DFT results

formula	space group	case	theory	VBM depth below vacuum [eV]
SnSi8C	R3m	(11-20) surface, 3.8 Å film	DFT-LDA	5.2
ordered AlAs₀.₆Sb₀.₄(010) surface	Cm	4.2 Å thick film	r2SCAN meta-GGA	5.6